First-principles data

## monoclinic Pd2LaH3 in Cc
HSE06 results
computed band-gap energy: 1.45 eV

## Zn6P5 in R-3c
HSE06 results
computed band-gap energy: 0.00 eV

## monoclinic Pt2IrRh2Co2 in C2/m
r2SCAN results
computed band-gap energy: 0.00 eV

## orthorhombic ordered BaTe0.5Se1.5 in Immm
HSE06 results
computed band-gap energy: 0.00 eV

## monoclinic Ca3Si2As4 in C2/c
HSE06 results
computed band-gap energy: 1.43 eV

## cubic LaRa2SbO6 in Fm-3m
HSE06 results
computed band-gap energy: 5.47 eV

## PrGaTeO6 in P-31c
HSE06 results
remark: 4f levels left out
computed band-gap energy: 5.24 eV

## monoclinic Mo2AlNaO8 in C2/c
HSE06 results
computed band-gap energy: 5.32 eV
observed: optical gap = 4.5 eV (monoclinic, ceramic, diffuse reflectance)

## orthorhombic ordered Ta0.5Nb0.5As in Imm2
r2SCAN results
computed band-gap energy: 0.00 eV

## tetragonal BePbF4 in I4_1/amd
HSE06 results
computed band-gap energy: 7.06 eV

## TlSrF5 in C2/c
HSE06 results
computed band-gap energy: 5.15 eV

## cubic PuScRa2O6 in Fm-3m
r2SCAN+U results
computed band-gap energy: 1.86 eV

## monoclinic SnLa6Te5 in C2/m
HSE06 results
computed band-gap energy: 0.00 eV

## triclinic Tl3B3S10 in P-1
HSE06 results
computed band-gap energy: 2.71 eV

## monoclinic VHfF6 in C2/m
HSE06 results
computed band-gap energy: 4.00 eV

## monoclinic MnAg3F7 in Cm
HSE06 results
computed band-gap energy: 1.01 eV

## monoclinic C10H11BrO3 in Cc
HSE06 results
computed band-gap energy: 4.85 eV

## rhombohedral As8Te3 in R-3m
r2SCAN+rVV10 results
computed band-gap energy: 0.00 eV

## Fr2TlCeF6 in Fm-3m
HSE06 results
computed band-gap energy: 3.76 eV

## Rb3TlPa2Se6 in C2/m
HSE06 results
computed band-gap energy: 1.95 eV

## orthorhombic WY2Ba3O9 in Immm
HSE06 results
computed band-gap energy: 3.52 eV

## SrCaCu(PO4)2 in P-1
HSE06 results
computed band-gap energy: 4.22 eV

## CuIn2Se4 in I-4
r2SCAN+rVV10 results
computed band-gap energy: 0.00 eV

## monoclinic VKPS5 in C2/m
HSE06 results
computed band-gap energy: 1.37 eV